Simulation summary

| Crystal | System | Functional | Remark | Mean bond length of F bound to 1 cation (at the face with the lower vacuum level) [Å] | Mean Bader charge of F bound to 1 cation (at the face with the lower vacuum level) [e] | Mean bond length of fluorine with 2 cation neighbours on the face of lower vacuum level E_vac [Å] | Mean net Bader charge of F with 2 nearest-neighbor cations at the face with the lower E_vac [e] | Mean bond length of oxygen with 3 cation neighbours on the face of lower vacuum level E_vac [Å] | Mean net Bader charge of O with 3 nearest-neighbor cations at the face with the lower E_vac [e] |
|---|---|---|---|---|---|---|---|---|---|
| a free-standing (110) film of 8 cation layers cut from monoclinic (P21/c) Hf0.5Zr0.5O2 | Hf and Zr in alternate planes, with 3 HF taken up on each face per 38 Å² cell | r2SCAN+rVV10 | not checked against measurements; sensitive to the arrangement of H | 1.98 | -0.74 | 2.16 | -0.78 | 2.08 | -1.30 |